First-principles data

1. Ta(NMe2)5 adsorbed on bare CoSi2(111), ending in a Si-Co-Si trilayer, coverage 0.91 per nm², intact: rev-vdW-DF2 (remark: at best metastable, as a reacted form is lower in r2SCAN+rVV10) closest bonding distance of adsorbate N to surface Si 1.98 angstrom